Computed values

SrMg5Bi4 (space group No. 164), conduction-band electrons / r²SCAN + spin-orbit coupling (remark: The undoped crystal's own electrons and holes change the coefficient by 10 μV/K or more up to 10¹⁹ per cm³ at 300 K, up to 10²⁰ at 600 K and up to 10²⁰ at 900 K, and the second set's often at heavier doping and lower temperature too. Those values hang on the gap, and on giving electrons and holes the same relaxation time. r2SCAN usually makes a gap too narrow. HSE06 gives these bands no gap) / maximum S²σ/τ at 300 K 15 ×10¹⁰ W/(m K² s) / maximum S²σ/τ at 600 K 30 ×10¹⁰ W/(m K² s) / maximum S²σ/τ at 900 K 42 ×10¹⁰ W/(m K² s)
GeS (space group P4/nmm), holes / HSE06 + spin-orbit coupling / maximum S²σ/τ at 300 K 28 ×10¹⁰ W/(m K² s) / maximum S²σ/τ at 600 K 79 ×10¹⁰ W/(m K² s) / maximum S²σ/τ at 900 K 130 ×10¹⁰ W/(m K² s)